DFT results

Within transition-state theory on optB88-vdW//r²SCAN+rVV10, the reaction O-H* + Hf(NMe2)4 → O-Hf(NMe2)3* + HNMe2 (Hf(NMe2)4 = tetrakis(dimethylamido)hafnium) at a full inhibitor layer of chlorotrimethylsilane (bound by SiMe3Cl + H* → SiC3H9* + HCl; 2.5 per nm²), less one molecule per cell, on amorphous HfO2 with 6.7 OH per nm² (1.19 nm² cell, gas at 10 Pa) (remark: not checked against measurements; from a constrained structure, not a true saddle; one patch of a glass that a learned potential made; with estimated vibrations) is found to have an activation energy for reaction out of the adsorbed state from the Arrhenius equation at 250 °C of 0.26 eV, a log10 of the first-order rate constant for reaction of the adsorbed species, in s⁻¹, at 250 °C of 7.4, a common logarithm of the rate coefficient for the reverse process (per second) at 250 °C of 10.5 and a log10 of the reaction probability at 250 °C of -0.1.

Within harmonic transition-state theory on optB88-vdW//rev-vdW-DF2, the reaction BH2* → BH* + H* on Ru(0001) (remark: the same calculation in rev-vdW-DF2 missed its lab check on barriers) is found to have a lg(k_fwd/s⁻¹) at 200 °C of 12.7, a lg(k_fwd/s⁻¹) at 300 °C of 12.9, a lg(k_fwd/s⁻¹) at 400 °C of 13.1 and a log10 of the backward rate constant in site⁻¹ s⁻¹ at 300 °C and unit coverages of 11.6.

The reaction Ca* + 2 F* + SiCl4(g) → Ca vacancy + CaFCl(g) + SiFCl3(g) at a top Ca atom (originally bonded to 7 F) on CaF2(111) (1.52 nm² cell) was studied in HSE06-D3(BJ)//r²SCAN+rVV10 (remark: r2SCAN+rVV10 missed its lab check on which materials etch), where its energy change of the overall reaction per etched atom equals 5.69 eV.

AuAgCs2Cl6 (#225) (r2SCAN structure) was studied in r²SCAN+SOC + Boltzmann transport with a constant mean free path (remark: the same calculation in r2SCAN missed its lab check; without dispersion, so weakly bound layers or chains may lie too far apart; the mean Hall coefficient's sign depends on the scattering that is assumed), where its weak-field ordinary Hall coefficient at 295 K equals -4.90 ×10⁻¹⁰ m³/C.